First-principles data

HISS run on an O vacancy with added N near the interface of amorphous HfO2 on amorphous SiO2, 2.7 Å into the amorphous HfO2 from interface 1 (remark: one site in one model; a metastable level in HSE06; the defect moves or rebonds away from this site; includes a wider rearrangement of the stack; the same calculation in HSE06 missed its lab check) finished: (+3/+2) charge transition level above the a-HfO2 VBM = 2.25 eV, (+2/+1) charge transition level above the a-HfO2 VBM = 1.91 eV